| Formula | Space group | Case | Method | Remark | Formation energy from the elements [eV atom⁻¹] | experiment |
|---|---|---|---|---|---|---|
| monoclinic Sn6Te2Se3 | C2 | - | PET-OMAD-S (machine-learned potential) | - | -0.27 | - |
| orthorhombic CaCu2In | Pmma | - | DFT (PBEsol) | - | -0.25 | - |
| CsTl2NbSe4 | I-42m | - | DFT (PBEsol) | - | -0.71 | - |
| orthorhombic Ag3CuIn | Pnma | - | DFT-LDA | doubtful: it includes the strain energy of another functional's geometry | 0.00 | - |
| monoclinic Cd2TaNbO7 | Cm | - | SevenNet-l3i5 (machine-learned potential) | - | -2.13 | - |
| monoclinic Pb3O4 | P21/c | - | hybrid DFT (HSE06) | doubtful: it includes the strain energy of another functional's geometry | -0.97 | Pb3O4 (tetragonal, P42/mbc): formation enthalpy = -734.7 kJ/mol (298 K) |
| tetragonal TlCdF2Br | P4mm | free-standing 2D crystal, 1 layer thick | r2SCAN+rVV10 | - | -1.65 | - |
| Zn2SSe | I-42d | - | DFT (PBEsol) | - | -0.74 | - |
| Zr2ZnN | Cmcm | - | DFT-LDA | doubtful: it includes the strain energy of another functional's geometry | -1.30 | - |
| hexagonal Co3Ni3Cu | P63/m | - | MACE-MPA-0 (machine-learned potential) | - | 0.05 | - |
| orthorhombic RbNaCdSe2 | Cccm | - | SevenNet-0 (machine-learned potential) | - | -0.97 | - |
| trigonal YbZn2As2 | P-3m1 | - | DFT (r2SCAN) | doubtful | -0.80 | - |
| orthorhombic Ti5MoMn6 | Immm | - | DFT (r2SCAN) | - | -0.08 | - |
| Rb6TaNbSe6Te2 | Cm | - | DFT (PBEsol) | - | -0.99 | - |
| Ti2Pt3S5Se5 | Cm | - | rVV10 | - | -0.72 | - |
| trigonal SrPb5Te6 | P-31m | - | DFT (r2SCAN) | - | -0.72 | - |
| tetragonal CoIr3In8 | P422 | - | DFT (PBEsol) | - | -0.12 | - |
| monoclinic Co2Pt5Ni3 | C2/m | - | OFR2 | doubtful: it includes the strain energy of another functional's geometry | -0.09 | - |
| hexagonal WPt3 | P63/mmc | - | DFT (r2SCAN) | - | -0.22 | - |
| tetragonal CaIrGa6 | P4/mmm | - | LAK | doubtful: it includes the strain energy of another functional's geometry | -0.42 | - |
| La3PdGe3 | Imm2 | - | PET-OMat-S (machine-learned potential) | - | -0.87 | - |
| hexagonal NbRuGe | P-6m2 | - | PET-MAD-S 1.6 (machine-learned potential) | - | -0.40 | - |
| LiBeAs | P63mc | - | r2SCAN+D4 | doubtful: it includes the strain energy of another functional's geometry | -0.57 | - |
| orthorhombic V3WO8 | Immm | - | DFT (r2SCAN) | - | -2.60 | - |
| cubic Sr2RuH6 | Fm-3m | - | DFT (PBEsol) | - | -0.65 | - |
| HfTa3WC5 | I4mm | - | DFT (PBEsol) | - | -0.57 | - |
| hexagonal Ba6GaBiSb | P-6 | - | DFT-LDA | doubtful: it includes the strain energy of another functional's geometry | -0.73 | - |
| HfZr3Nb | P-1 | - | r2SCAN+SOC | doubtful: it includes the strain energy of another functional's geometry | 0.07 | - |
| WMoGe2Si2 | Amm2 | - | N12 | doubtful: it includes the strain energy of another functional's geometry | -0.46 | - |
| monoclinic BaSbP2 | C2/m | - | vdW-DF3-opt2 | - | -0.63 | - |
| orthorhombic MgSiPAs | I212121 | - | hybrid DFT (HSE06) | - | -0.45 | - |
| Na5HClF3 | Cm | - | SevenNet-0+D3(BJ) (machine-learned potential) | - | -2.07 | - |